| crystal | space group | case | method | remark | result |
|---|---|---|---|---|---|
| ZnMoO₄ | P2/c | point defect Pd_Zn, 1 out of 4 | PBEsol | - | substitution energy 3.15 eV |
| NiPt | C2/m | point defect Zn_Ni (next to 4 Ni and 8 Pt), 1 out of 16 | MACE-MPA-0 (machine-learned potential) | - | substitution energy -0.83 eV |
| AsS2 | P21 | Ru substituting for S (site 8 of 8), 1 in 16 | PBEsol+SOC | doubtful: the moment doesn't fit the electron count, so bands are partly filled on this k-mesh | total spin magnetic moment of the cell 1.836 μB; largest single-site spin moment (m_max) 0.643 μB; largest magnitude of the atomic orbital moment μL 0.043 μB |
| NbNi₂Si₂(100) | I4/mmm | 3.6 Å slab | PBEsol | - | electron work function 4.62 eV |
| NaICl₂(101̄0) | P6₃/mmc | 7.6 Å slab | LDA | - | E_vac − E_CBM 4.92 eV |
| BaRh₂Sb(112̄0) | R3̄m | 4.5 Å slab | PBEsol | - | theoretical bandgap 0.00 eV |
| MoNiP(001) | Pnma | 10.4 Å slab | HSE06 | - | electron work function 4.02 eV |
| Nb₃V₃CoRh | R3 | - | r2SCAN | - | density ρ 8.336 g cm⁻³; average nearest-neighbour interatomic distance 2.496 Å; cell parameter a 6.929 Å; unit-cell edge length c 8.528 Å; avg. distance from Nb to its 14 NNs 2.859 Å; avg. distance from V to its 14 NNs 2.845 Å |
| NaTl2AlF6 | Fm-3m | (110) surface, 8.8 Å film | HSE06 | - | theoretical minimum direct energy gap 5.220 eV |
| Ag₃Cu₂(110) | I4/mmm | 4.0 Å slab | r2SCAN | - | E_surf 1.20 J m⁻² |
| Cs₂GeSb₂ | C2/c | point defect Sn_Ge, 1 out of 6 | PET-OMat-S (machine-learned potential) | - | substitution energy -0.25 eV |
| Ti₂SiO₆ | Cc | - | r2SCAN | doubtful | CBM effective mass 2.52 m_e |
| Ta₃WCo₈ | P3m1 | point defect Hf_Ta (next to 12 Co, 1 Ta and 3 W), 1 out of 9 | PBEsol | - | density of states N(E) averaged over approximately EF ± 0.4 eV 1.447 states/eV per atom |
| Zr₂CSi(100) | Pmn2₁ | 9.6 Å slab | TM | - | electron work function 3.38 eV |
| CsVN₂ | Fd3̄m | point defect Zr_V, 1 out of 8 | PBEsol+U | - | theoretical widest band gap in the vicinity of the Fermi level 1.001 eV; theoretical energy separation between the highest filled and lowest empty states 0.000 eV |
| ordered W₀.₈₇₅Mo₀.₁₂₅ | R3̄m | neutral point defect Mo_W (site 1 of 3), 32-atom host supercell, W-rich regime | HSE06 | doubtful: it includes the strain energy of another functional's geometry | formation energy -0.02 eV |